Simulation summary

WC run on Ni₂In₃ [P3̄m1], Sc(Ni), 5.56% Sc finished: density of states within about 0.4 eV of the Fermi level = 0.370 states/eV per atom
r2SCAN run on Ca₂Zn₃GaGe₄ [C222], Si(Ge) (site 1 of 3), 1 in 12 finished: density of states within about 0.4 eV of the Fermi level = 0.196 states/eV per atom
PBEsol run on Pd₅Au₂Zn₂ [C2/m], (010) surface plane, 4.0 Å film finished: work function = 5.16 eV
rVV10 run on diarsenic trioxide (As₂O₃) [C2], two-dimensional crystal, 3 layers finished: hole mass (harmonic mean over directions) = 1.341 m_e
HSE06 run on NbRuCu [I4mm], Ti(Nb), 1 in 9 finished: substitution energy = -0.93 eV
PBEsol run on KHSe₃ [P1̄], (001) surface plane, 12.6 Å film finished: ionization energy = 4.82 eV
LDA run on dilanthanum triselenide (La₂Se₃) [P2₁/m], (001) surface plane, 8.4 Å film finished: ionization energy = 4.16 eV
MS-PBEl run on Mn5Si3-type Zr5Si3 [P63/mcm], Bi substituting for Zr (8-fold site), 1 in 20 (remark: doubtful: it includes the strain energy of another functional's geometry) finished: substitution energy = 3.05 eV
PBEsol run on SrAg2GaSi [I4mm], (100) surface, 8.9 Å film finished: density of states within about 0.2 eV of the Fermi level = 0.364 states/eV per atom
HSE06 run on RbNaSe [P4/nmm], neutral Seᵢ, 24-atom cell finished: calculated widest gap near the Fermi level = 2.869 eV, calculated gap between filled and empty levels = 2.869 eV
HSE06 run on Sr₃Ga₃Ge₂TaO₁₄ [P321] finished: calculated widest gap near the Fermi level = 5.372 eV, calculated gap between filled and empty levels = 5.372 eV
N12 run on LaPd₈In₂ [P1̄] finished: density of states within about 0.4 eV of the Fermi level = 0.419 states/eV per atom
r2SCAN run on TaNbMo₅P₇ [P3m1], As(P) (site 2 of 7), 1 in 21 finished: substitution energy = 0.84 eV
WC run on MgZrSi2O7 [C2], neutral Cu interstitial, 33-atom cell finished: calculated widest gap near the Fermi level = 2.223 eV, calculated gap between filled and empty levels = 0.000 eV
PBEsol run on Rb₂KTa₂NbO₉ [P3m1] finished: calculated band gap = 2.19 eV
r²SCAN+rVV10 run on Re₃S₃Se₂Te [Cm] finished: energy of formation = -0.28 eV/atom
rVV10 run on Ba₂YHfO₆ [Fm3̄m], neutral Y(Ba), 40-atom cell finished: density of states within about 0.4 eV of the Fermi level = 0.706 states/eV per atom
r2SCAN run on Re₃P₄ [P1̄], neutral V(P) (next to 5 Re), 35-atom cell finished: density of states within about 0.4 eV of the Fermi level = 0.412 states/eV per atom
PBEsol run on MnCoZn₂ [Pmmm] finished: lattice constant a = 2.599 Å, lattice constant b = 3.637 Å, lattice constant c = 5.169 Å, density = 8.316 g/cm³, mean distance to the nearest neighbour = 2.538 Å, mean distance from Co to its 12 nearest neighbours = 2.571 Å
PBEsol run on chalcopyrite cadmium silicon diphosphide (remark: doubtful) finished: static permittivity = 13.4
r2SCAN run on Ga₁₃N₂ [R3̄m] finished: density = 5.394 g/cm³, mean distance to the nearest neighbour = 2.136 Å, lattice constant a = 7.439 Å, lattice constant c = 18.01 Å, mean distance from N to its 4 nearest neighbours = 1.963 Å
PBEsol run on Ti₄FeRu₃Al₈ [P4̄3m] finished: calculated band gap = 0.45 eV
PBEsol+DMFT run on FeCo₄Pt₅ [Pmmm] finished: largest lasting moment of a d shell in the paramagnet = 2.704 μB, largest instantaneous moment of a d shell = 2.904 μB
r2SCAN run on Ta₂AlC [R3m], neutral Hᵢ, 28-atom cell, from the pure elements finished: defect formation energy = 0.14 eV